Calculated properties

Calculations on Au3Pb (Pm-3m, #221) with DFT (r2SCAN) yield an E_f of 0.08 eV/atom.

Calculations on Rb12Na (Im-3, #204) with DFT (r2SCAN) yield a V/N of 90.5 Å³ per atom.

Calculations on Tl2PdF6 (Fm-3m, #225) with the Bethe-Salpeter equation for an X-ray absorption spectrum (on r²SCAN's bands) yield a F K-edge XANES first-peak cross section (BSE) of 2.05 Mb.

Calculations on stannite Cu2CdSiTe4 (I-42m) with r²SCANh yield a V/N of 27.9 Å³ per atom.

With DFT (r2SCAN), we obtain for the (101) surface of TaAl (P4/mmm) a vacuum work function of 4.68 eV.

Calculations on Gd4O4Se3 (Amm2, #38) with DFT (r2SCAN) yield a maximum atomic magnetic moment μ_max of 6.86 μB, a magnetisation μ0M of 0.00 T and a ferromagnetic stabilization energy relative to the lowest competing magnetic order of -6 meV per magnetic atom.

Calculations on ThPtAl6 (P4/mmm) (element: Al) with r²SCAN, harmonic yield a min ω_opt(Γ) (r2SCAN, < 0 if imaginary) of 55 1/cm, a max. phonon frequency at q = 0 (r2SCAN, without NAC) of 458 1/cm, a softest cell-doubling zone-boundary phonon in r2SCAN (imaginary frequencies given as negative) of 12 1/cm, a frequency of the leading phonon instability in r²SCAN (negative, 0 if no mode is unstable) of 0 1/cm, a maximum phonon frequency (r2SCAN) of 458 1/cm and an avg. phonon freq. (DFT, r2SCAN) of 226 1/cm.

With r²SCAN+D4, we obtain for Sb4S3 (R-3m, #166) a V/N of 26.7 Å³ per atom.

With DFT (r2SCAN), we obtain for SrAl2As2O7 (R-3c) (temperature: 300) a lattice thermal conductivity along the most conductive direction at room temperature (r2SCAN) of 4.33 W m-1 K-1, a κL (avg., isotopically pure, 300 K, r2SCAN-BTE) of 3.72 W m-1 K-1, a fractional four-phonon contribution to the inverse lifetime of heat-carrying phonons at room temperature from Boltzmann transport theory at the r2SCAN level of 10.0 %, a Λ50 at room temperature (phonon BTE, r2SCAN) of 19.4 nm, a BTE-calculated LTC along the a axis at room temperature using r2SCAN of 4.33 W m-1 K-1 and a lattice contribution to the thermal conductivity along b at room temperature (Boltzmann transport, r2SCAN meta-GGA) of 4.33 W m-1 K-1.

Calculations on MgNi4O8 (R-3m) (temperature: 300) with Boltzmann equation in the hybrid HSE06 yield an average fractional linewidth Γ/ω at room temperature from the HSE06 phonon BTE of 0.71 % and a κC/(κP + κC) at room temperature (phonon BTE, HSE06) of 1.11 %.

Calculations on ZrMnFe(011) surface (Amm2, #38) with DFT (r2SCAN) yield an E_surf of 2.12 J m⁻².

Calculations on LiRhTe2 (P-3m1, #164) with r²SCAN+rVV10 yield a modulus of elasticity in shear of 32 GPa and a modulus of elasticity of 79 GPa.

With DFT (r2SCAN), we obtain for tetragonal lanthanum fluoride selenide(001) surface an E_surf of 0.45 J m⁻².

Calculations on NiTaO3 (P-1, #2) with r²SCAN+U yield a net magnetic moment μ of 0.00 μ_B/atom.

Calculations on La3O3Se (R-3, #148) with DFT (r2SCAN) yield a V/N of 21.9 Å³ per atom.

Calculations on SrCu4Si (Cmmm) with DFT (r2SCAN) yield an E_f of -0.17 eV/atom.